Simulation summary

formula; space group; theory; remark; enthalpy of mixing ΔH_mix from the Cm end members In₃GaSe₃S and In₃AlSe₃S [meV per atom]
In₆AlGaSe₆S₂; #1; PET-MAD-S 1.6 (machine-learned potential); doubtful: it includes the strain energy of another functional's geometry; -0.626